First-principles data

Q: What does GGA-PBE give for CoCrO4 in Cmcm?
A: The magnetization M is 0.50 μ_B/atom.

Q: What does GGA-PBE give for Mn2SeSO8 in Amm2 (spins alternating (100) planes)?
A: The magnetization M is 0.00 μ_B/atom.